Computed values

## AuAg7 (Fm-3m, no. 225), Pt-on-Ag substitution (Pt_Ag) (next to 12 Ag), 1 in every 28 substituted
DFT-r2SCAN results
lattice parameter a: 8.196 angstrom
average bond length at the dopant site (12 nearest neighbors): 2.880 angstrom
volume change per atom: -0.560 %

## NbW3S3Se5 (P3m1, no. 156)
r2SCAN+rVV10 results
lattice parameter a: 3.294 angstrom
c-axis lattice parameter: 25.52 angstrom

## IrGaAl4 (Fddd, no. 70), Ru-on-Ir substitution (Ru_Ir), 1 in every 4 substituted
DFT-r2SCAN results
lattice parameter a: 8.425 angstrom
unit-cell edge length b: 8.443 angstrom
c-axis lattice parameter: 11.78 angstrom
average bond length at the dopant site (8 nearest neighbors): 2.496 angstrom
volume change per atom: -0.050 %

## HfTaGe (I4/mmm, no. 139)
DFT-r2SCAN results
lattice parameter a: 3.855 angstrom
c-axis lattice parameter: 14.71 angstrom
mass density: 13.13 g cm⁻³
mean NN distance: 2.752 angstrom
smallest interatomic separation: 2.726 angstrom